{"formula": "TaPtS2Se2", "sg": "P-3m1", "case": "(0001) biaxial strain, ε = -1%", "xc": "DFT (PBE)", "electronic DOS in a window of about ±0.2 eV centered on the Fermi energy [states/eV per atom]": 0.332}
{"formula": "TiVO4", "sg": "P21/c", "xc": "DFT (PBE)", "electronic DOS in a window of about ±0.4 eV centered on the Fermi energy [states/eV per atom]": 0.424, "spin polarisation in the vicinity of the Fermi level [%]": 90.17, "largest local spin magnetic moment μ_spin [μ_B]": 0.756}
{"formula": "Ni5AuZn6", "sg": "Pmmm", "xc": "DFT-LDA", "electronic DOS in a window of about ±0.4 eV centered on the Fermi energy [states/eV per atom]": 0.335}
{"formula": "Gd3Cu6Ga2", "sg": "Im-3m", "xc": "PBE+U", "enthalpy of formation [eV atom⁻¹]": -0.31}
{"formula": "C (carbon)", "case": "two-dimensional (2D) nanosheet, in-plane uniaxial ε = +1%, ⊥ shortest lattice translation", "xc": "HSE06 hybrid DFT", "calculated E_gap [eV]": 0.00}
{"formula": "Nb2C (diniobium carbide)", "sg": "Pnma", "case": "under uniaxial strain of -1.6% in the [010] direction", "lab value": "unstrained Nb2C (phase not stated): density 7.85 g/cm³ (X-ray)", "xc": "DFT (PBEsol)", "length of lattice vector a [Å]": 10.89, "cell parameter along the b axis [Å]": 3.019, "c lattice constant [Å]": 4.959, "ρ [g/cm^3]": 8.056, "⟨dNN⟩ [Å]": 2.152, "d_min(Nb–first shell) [Å]": 2.152}
{"formula": "ScInO3", "sg": "C2/m", "xc": "optB86b-vdW", "calculated smallest direct gap [eV]": 3.039}
{"formula": "GaAl4P5", "sg": "Imm2", "case": "+1% uniaxial strain along [010]", "xc": "GFN1-xTB (tight binding)", "strain energy [meV atom⁻¹]": 0.664, "tension-positive uniaxial stress [GPa]": 0.978}
{"formula": "α-Ta5Si3", "sg": "I4/mcm", "case": "+0.5% biaxial strain in the (110) plane", "lab value": "unstrained Ta5Si3 (I4/mcm): density 13.06 g/cm³ (X-ray); unstrained Ta5Si3 (α, Cr5B3 type, I4/mcm): a = 6.516, c = 11.873 Å", "xc": "r2SCAN meta-GGA", "length of lattice vector a [Å]": 6.536, "c lattice constant [Å]": 11.93, "ρ [g/cm^3]": 12.89, "⟨dNN⟩ [Å]": 2.561, "d_min(Ta–first shell) [Å]": 2.559, "longest Ta bond length in the first coordination shell [Å]": 3.220}
{"formula": "ordered Sn0.3125Ge0.0625Si0.625", "sg": "P2", "xc": "DFT-LDA", "remark": "doubtful: it includes the strain energy of another functional's geometry", "enthalpy of formation [eV atom⁻¹]": 0.12}
{"formula": "Sn2OF2", "sg": "C2/m", "case": "+1.6% biaxial strain in the (100) plane, other dimensions held", "xc": "rev-vdW-DF2", "strain energy [meV atom⁻¹]": 0.721, "mean in-plane normal stress in the tension-positive convention [GPa]": 0.834}
{"formula": "MnFePd3Ni3", "sg": "P-4m2", "case": "+2% equibiaxial strain in (001), other strain components zero", "xc": "DFT (PBEsol)", "⟨dNN⟩ [Å]": 2.576, "d_min(Pd–first shell) [Å]": 2.565, "longest Pd bond length in the first coordination shell [Å]": 2.731}
{"formula": "ordered Sn0.4Si0.6", "sg": "Imm2", "xc": "optB88-vdW", "volume [Å³/atom]": 26.3}
{"formula": "La2Zn17", "sg": "R-3m", "case": "under uniaxial strain of +0.75% in the [1-100] direction", "xc": "DFT-LDA", "electronic DOS in a window of about ±0.4 eV centered on the Fermi energy [states/eV per atom]": 0.262}
{"formula": "ordered PdTe0.5Se1.5", "sg": "P21", "case": "(010) biaxial strain, ε = -2.25%", "xc": "DFT (PBEsol)", "longest Pd bond length in the first coordination shell [Å]": 2.690, "(010) out-of-plane strain [%]": 3.030}
{"formula": "CaBi2SnO6", "sg": "R-3", "case": "(0001) biaxial strain, ε = -0.75%", "xc": "MACE-MPA-0+D3(BJ) (machine-learned potential)", "strain energy [meV atom⁻¹]": 1.198, "mean in-plane normal stress in the tension-positive convention [GPa]": -1.710}
{"formula": "CoPd", "sg": "R-3m", "case": "under uniaxial strain of +1.5% in the [0001] direction", "lab value": "unstrained CoPd (phase not stated): ordered moment 2 μB (for Co, neutron diffraction)", "xc": "revTPSS", "electronic DOS in a window of about ±0.2 eV centered on the Fermi energy [states/eV per atom]": 1.133, "avg. Fermi velocity vF [10⁵ m/s]": 3.549, "spin polarisation in the vicinity of the Fermi level [%]": -73.28, "largest local spin magnetic moment μ_spin [μ_B]": 1.966}
{"formula": "K2Sb2HfS6", "sg": "P-3", "xc": "HSEsol", "calculated E_gap [eV]": 2.47}
{"formula": "Mg3CdS4", "sg": "P-43m", "case": "-4.5% biaxial strain in the (111) plane", "xc": "GLLB-SC", "calculated E_gap [eV]": 4.65}
{"formula": "cubic lead fluoride", "case": "(001) biaxial strain, ε = +1.2%", "xc": "DFT (PBE)", "electron band mass [mₑ]": 0.71}
{"formula": "Mg2La", "sg": "P63/mmc", "xc": "DFT (PBEsol)", "electronic DOS in a window of about ±0.2 eV centered on the Fermi energy [states/eV per atom]": 0.976}
{"formula": "ordered Mg0.5Cd0.5GeO2", "sg": "Pm", "xc": "r²SCAN+rVV10", "remark": "doubtful: it includes the strain energy of another functional's geometry", "enthalpy of formation [eV atom⁻¹]": -1.59}
{"formula": "MgSnC2N4", "sg": "C2/m", "xc": "DFT (PBE)", "length of lattice vector a [Å]": 9.968, "cell parameter along the b axis [Å]": 3.493, "c lattice constant [Å]": 6.412, "ρ [g/cm^3]": 3.384, "⟨dNN⟩ [Å]": 1.521, "angle β between the conventional lattice vectors a and c [degrees]": 101.3}
{"formula": "MgZnSe2", "sg": "P4/mmm", "xc": "optB88-vdW", "calculated E_gap [eV]": 0.00}